Simulation summary

The (100) surface of CoPt2Ni (I4/mmm) (9.4 Å film) was studied in DFT (r2SCAN), where its mean distance to the nearest neighbour equals 2.588 Å, its distance between the film's outermost nuclei equals 7.600 Å and its shortest distance between two atoms equals 2.568 Å. tetragonal Ga2SiS(110) surface (I-42d, tetragonal) (thickness t = 7.8 Å) was studied in hybrid DFT (HSE06), where its mean distance to the nearest neighbour equals 2.364 Å, its distance between the film's outermost nuclei equals 7.085 Å and its shortest distance between two atoms equals 2.333 Å. trigonal BiInAuNi3(11-20) surface (P3m1, trigonal) (thickness t = 8.8 Å) was studied in DFT (r2SCAN), where its mean distance to the nearest neighbour equals 2.601 Å, its distance between the film's outermost nuclei equals 7.827 Å and its shortest distance between two atoms equals 2.562 Å. Within DFT (r2SCAN), cubic Ir3Ru(111) surface (Pm-3m, cubic) (thickness t = 8.8 Å) is found to have a mean distance to the nearest neighbour of 2.650 Å, a distance between the film's outermost nuclei of 6.515 Å and a shortest distance between two atoms of 2.629 Å. Within DFT (r2SCAN), cubic GaRhSb(110) surface (F-43m, cubic) (thickness t = 10.8 Å) is found to have a mean distance to the nearest neighbour of 2.586 Å, a distance between the film's outermost nuclei of 9.007 Å and a shortest distance between two atoms of 2.481 Å. Within DFT-PBEsol, tetragonal Cu2NiMn(100) surface (I4/mmm, tetragonal) (thickness t = 3.5 Å) is found to have a mean distance to the nearest neighbour of 2.413 Å, a distance between the film's outermost nuclei of 2.142 Å and a shortest distance between two atoms of 2.386 Å. Within DFT-PBEsol, the (101) surface of U2O2Te (I4/mmm) (7.4 Å film) is found to have a mean distance to the nearest neighbour of 2.383 Å, a distance between the film's outermost nuclei of 5.788 Å and a shortest distance between two atoms of 2.130 Å. Within DFT (r2SCAN), hexagonal NbTa2ZrN4(11-20) surface (P-6m2, hexagonal) (thickness t = 6.0 Å) is found to have a mean distance to the nearest neighbour of 2.073 Å, a distance between the film's outermost nuclei of 4.637 Å and a shortest distance between two atoms of 1.985 Å. Within HSE06+D3, a two-dimensional structure of monoclinic ReMoTaSe6 (Cm, monoclinic) (1-layer-thick film) is found to have a mean distance to the nearest neighbour of 2.508 Å, a height between the outermost atoms of 3.362 Å, a lattice constant a of 3.291 Å and a lattice constant b of 17.07 Å. A sheet of OsO2Cl2 (I4/mmm) (3 layers) was studied in r²SCAN+D3(BJ), where its mean distance to the nearest neighbour equals 2.035 Å, its height between the outermost atoms equals 18.76 Å and its mean spacing of the layers equals 7.068 Å. Within DFT-PBEsol, a thin (010)-oriented layer of CuRuO4 (~9 Å thick ({100} of the parent tetragonal lattice), outermost O replaced by S) is found to have a mean distance to the nearest neighbour of 1.869 Å, a height between the outermost atoms of 9.542 Å and a distance from a replaced site to the nearest atom of the rest of the film of 2.174 Å. tetragonal Sc2Ti2CBi2(001) surface (I4/mmm, tetragonal) (thickness t = 7.4 Å) was studied in DFT (r2SCAN), where its mean distance to the nearest neighbour equals 2.405 Å, its distance between the film's outermost nuclei equals 4.563 Å and its shortest distance between two atoms equals 2.136 Å.